| crystal | space group | system | theory | remark | surface energy [J/m2] |
|---|---|---|---|---|---|
| Au$_2$MgSrZn$_2$ | P$\bar{3}$m1 | (11$\bar{2}$0) surface plane, 6.7 Å thin film | DFT (PBEsol) | - | 1.00 |
| Cd$_3$Ni | Pm$\bar{3}$m | (1 1 1) surface plane, 4.7 Å thin film | DFT (PBEsol) | - | 0.75 |
| Al$_4$As$_3$P | P3m1 | (11$\bar{2}$0) surface plane, 7.9 Å thin film | WC | doubtful: it includes the strain energy of another functional's geometry | 0.75 |
| B$_{12}$Zr | Fm$\bar{3}$m | (0 0 1) surface plane, 11.0 Å thin film | r2SCAN meta-GGA | - | 3.97 |
| BaIrGe | P4/nmm | (100) surface, 8.4 Å film | HISS+SOC | doubtful: it includes the strain energy of another functional's geometry | 0.82 |
| Pb$_3$Se$_2$Sn$_2$Te$_3$ | C2/m | (1 1 0) surface plane, 8.3 Å thin film | DFT (PBEsol) | - | 0.41 |
| CaMg$_5$Se$_6$ | C2/m | (0 1 0) surface plane, 11.7 Å thin film | HSE06 hybrid DFT | - | 0.81 |
| IrNiScY | F$\bar{4}$3m | (1 1 0) surface plane, 4.6 Å thin film | DFT (PBEsol) | - | 1.26 |
| Hg3Zn2Te5 | R3m | (11-20) surface, 6.7 Å film | DFT (PBEsol) | - | 0.23 |
| BMg$_2$Pd$_2$Pt$_4$ | I4/mmm | (1 0 1) surface plane, 4.6 Å thin film | r2SCAN+rVV10 | - | 1.92 |
| IrOY$_3$ | Cmcm | (1 0 0) surface plane, 5.5 Å thin film | DFT (PBEsol) | - | 1.33 |
| Ni$_2$W | P6/mmm | (10$\bar{1}$0) surface plane, 7.0 Å thin film | BEEF-vdW | - | 2.66 |